DFT results

PBE+D3(BJ) gives Bi2Sb4Se2Te7 (No. 8) ((100) biaxial strain, ε = +3%) a distance from Sb to its farthest first-shell neighbor of 3.222 Å and a strain perpendicular to the (100) plane of -1.290 %.

PBE+D3(BJ) gives S3Sb4Te3 (No. 12) ((100) biaxial strain, ε = +1.5%) a distance from Sb to its farthest first-shell neighbor of 3.065 Å and a strain perpendicular to the (100) plane of -1.510 %.

DFT-PBEsol predicts that Bi2Sb (C2/m) (+1% uniaxial strain along [001]) has a distance from Sb to its farthest first-shell neighbor of 3.356 Å and an average transverse strain of -0.439 %.

DFT (LDA) predicts that AgSb2Au (Cmmm) (at 4.5 GPa) has a distance from Sb to its farthest first-shell neighbor of 3.133 Å and a dilatation ΔV/V of -4.803 %.